[r2SCAN] MgAgSb (space group F-43m): density = 6.12 g/cm³, energy above competing phases = 20 meV/atom, cohesive energy = 2.64 eV/atom, states at Fermi level = 0.12 per eV per atom
[r²SCAN+rVV10] Be5GeAs2Se4 (space group P-4m2): density = 4.50 g/cm³, energy above competing phases = 15 meV/atom, cohesive energy = 4.06 eV/atom
[r2SCAN] r-BN (space group R3m): density = 2.22 g/cm³, energy above competing phases = -1220 meV/atom, cohesive energy = 6.87 eV/atom; vs observed: density 2.25 g/cm³ (rhombohedral); BN (phase not stated): cohesive energy 314.6 kcal/mol
[r2SCAN] RuSi (space group P-6m2): density = 7.61 g/cm³, energy above competing phases = 142 meV/atom, cohesive energy = 6.00 eV/atom, states at Fermi level = 0.47 per eV per atom; vs observed: RuSi (cubic): density 8.246 g/cm³
[r2SCAN] LiVS2 (space group P31m): density = 3.19 g/cm³, energy above competing phases = -26 meV/atom, cohesive energy = 4.41 eV/atom
[PBEsol] SnTaS2 (space group P6_3/mmc): density = 7.40 g/cm³, energy above competing phases = -19 meV/atom, states at Fermi level = 0.23 per eV per atom; vs observed: density 7.31 g/cm³ (density from cell, neutron powder diffraction)
[r²SCAN+rVV10] KPbSb (space group Pnma): density = 5.77 g/cm³, cohesive energy = 2.68 eV/atom
[r2SCAN] ZrNbN2 (space group P6_3/mmc): density = 7.78 g/cm³, energy above competing phases = 117 meV/atom, cohesive energy = 6.94 eV/atom, states at Fermi level = 0.52 per eV per atom